Calculations on the reaction N-H* + WF6 → N-WF5* + HF at a full inhibitor layer of acetic acid (bound by AcOH + NH2* → C2H3O2* + NH3; 4.3 per nm²), less one molecule per cell, on NH₂/NH-terminated amorphous Si₃N₄ (4.3 NH₂/nm², 4.3 NH/nm²) (1.16 nm² supercell, gas pressure 10 Pa) with transition-state theory on r²SCAN+rVV10 (remark: not checked against measurements; its edge-sharing tetrahedra may be unusually reactive; one patch of a glass that a learned potential made; the slab has a lower form; with estimated vibrations) yield a log10(k_des/s⁻¹) of the gaseous product at 400 °C of 10.7 and a log10 of the reaction probability at 400 °C of -7.3. With transition-state theory on rev-vdW-DF2//r²SCAN+rVV10, we obtain for the reaction O-H* + SiH4 → O-SiH3* + H2 on amorphous HfO₂ with 6.7 OH/nm² (1.19 nm² supercell, gas pressure 10 Pa) (remark: not checked against measurements; one patch of a glass that a learned potential made) a log10(k_des/s⁻¹) of the gaseous product at 250 °C of 12.9. Calculations on the reaction O-H* + GaMe3 → O-GaMe2* + CH4 (GaMe3 = trimethylgallium) at a full inhibitor layer of (dimethylamino)trimethylsilane (bound by SiMe3(NMe2) + H* → SiC3H9* + C2H7N; 2.7 per nm²) on amorphous Al₂O₃ with 7.2 OH/nm² (1.11 nm² supercell, gas pressure 10 Pa) with transition-state theory on r²SCAN+rVV10 (remark: not checked against measurements; one patch of a glass that a learned potential made; the slab has a lower form; with estimated vibrations) yield a log10(k_des/s⁻¹) of the gaseous product at 250 °C of 11.9 and a log10 of the reaction probability at 250 °C of -9.2. With transition-state theory on HSE06-D3(BJ)//r²SCAN+rVV10, we obtain for the reaction O-H* + HfCp2Cl2 → O-Hf(C5H5)2Cl* + HCl (HfCp2Cl2 = dichlorobis(cyclopentadienyl)hafnium) on amorphous Ta₂O₅ with 4.7 OH/nm² (1.27 nm² supercell, gas pressure 10 Pa) (remark: not checked against measurements; one patch of a glass that a learned potential made; the slab has a lower form; with estimated vibrations) a log10(k_des/s⁻¹) of the gaseous product at 250 °C of 12.9. With transition-state theory on optB88-vdW//r²SCAN+rVV10, we obtain for the reaction O-H* + SiMe2(tBu)(NMe2) → O-SiMe2(tBu)* + HNMe2 (SiMe2(tBu)(NMe2) = (tert-butyl)(dimethylamino)dimethylsilane) on SiOCH model surface of methylated a-SiO₂ (2.8 Si-CH₃/nm², 1.4 OH/nm²) (1.45 nm² supercell, gas pressure 10 Pa) (remark: not checked against measurements; one patch of a glass that a learned potential made; the slab may have a lower form) a log10(k_des/s⁻¹) of the gaseous product at 250 °C of 11.8. Calculations on the reaction C5H14NSi* + H2 → SiMe3(NMe2) + H* at a full inhibitor layer of (dimethylamino)trimethylsilane (bound by SiMe3(NMe2) → SiC5H14N* + ½ H2; 1.8 per nm²) on bare Pt(111) (1.67 nm² cell, gas at 10 Pa) with transition-state theory on r²SCAN+rVV10 (remark: this method missed its lab check on layers' densities and losses) yield a log10(k_des/s⁻¹) of the gaseous product at 250 °C of 6.9 and a log10 of the reaction probability at 250 °C of -3.8. With transition-state theory on optB88-vdW//r²SCAN+rVV10, we obtain for the reaction O-H* + MoO2Cl2 → O-MoO2Cl* + HCl at a full inhibitor layer of acetic acid (bound by AcOH + OH* → C2H3O2* + H2O; 3.4 per nm²) on native oxide of tungsten, modeled as amorphous WO₃ with 4.1 OH per nm² (1.46 nm² supercell, gas pressure 10 Pa) (remark: not checked against measurements; one patch of a glass that a learned potential made; with estimated vibrations) a log10(k_des/s⁻¹) of the gaseous product at 400 °C of 13.1. Calculations on the reaction C4H9* → C4H8 + H* at a full inhibitor layer of butanethiol (bound by BuSH → C4H9* + S* + ½ H2; 2.7 per nm²) on bare W(110) (1.48 nm² cell) with transition-state theory on r²SCAN+rVV10 (remark: this method missed its lab check on layers' densities and losses) yield a log10(k_des/s⁻¹) of the gaseous product at 250 °C of 6.1.